DFT results

Q: What does rev-vdW-DF2 give for HfRe2S3Se2Te [Cm, no. 8] (remark: doubtful: the cell and its end members may not have kept one structure)?
A: The E_mix (ref. Hf3S3Se2Te and Re3S3Se2Te, both Cm) is -106.7 meV/atom.